Calculated properties

Within DFT (r2SCAN), VCrPt4 (space group Pmmm) (+3% axial strain in the [010] direction) (remark: doubtful) is found to have a lattice constant a of 2.751 Å, a lattice constant b of 3.883 Å, a lattice constant c of 8.274 Å, a density of 16.60 g/cm³, a mean distance to the nearest neighbour of 2.710 Å and a shortest distance from Pt to its first shell of neighbours of 2.676 Å.

Within DFT (r2SCAN), SnSi5C2 (space group Amm2) is found to have a lattice constant a of 3.171 Å, a lattice constant b of 7.669 Å, a lattice constant c of 10.44 Å, a density of 3.705 g/cm³ and a mean distance to the nearest neighbour of 2.070 Å.